Simulation summary

Q: What does PET-OMat-S (machine-learned potential) give for neutral S on the Ge site (next to 2 S and 4 Se) in a sheet of Ge₂TeSSe₂ (36-atom cell, from the pure elements)?
A: The ΔE_f is 1.7 eV.

Task: estimate the DFT-PBE result for the (110) facet of W₆C₅ (C2/m, #12) (8.7 Å film).
Answer: density of states within about 0.2 eV of the Fermi energy 0.369 states/eV per atom

Task: estimate the RPBE result for V₂CoNiSi₂ (P-4m2, #115).
Answer: net magnetic moment μ 0.1 μ_B/atom

Q: What does DFT (LDA) give for the (110) facet of TiVC₂ (P4/mmm, #123) (12.6 Å film)?
A: The density of states within about 0.2 eV of the Fermi energy is 0.349 states/eV per atom.

Q: What does vdW-DF-cx give for the (010) facet of ScAl₅N₆ (C2/m, #12) (8.8 Å film) (remark: doubtful: it includes the strain energy of another functional's geometry)?
A: The γ_surf is 3.8 J/m2.

Q: What does revPBE give for Na₆SbPS₈ (P-4, #81)?
A: The m_h* (harmonic average over directions) is 1.234 m0.

Task: estimate the DFT-PBEsol result for a neutral In vacancy defect in InAlO₃ (C2/m, #12) (30-atom cell, from the pure elements).
Answer: ΔE_f 9.3 eV

Q: What does DFT-PBE give for the neutral Te self-interstitial in W₃MoSe₇Te (P3m1, #156) (36-atom cell, from the pure elements) (remark: doubtful: it includes the strain energy of another functional's geometry)?
A: The ΔE_f is 2.8 eV.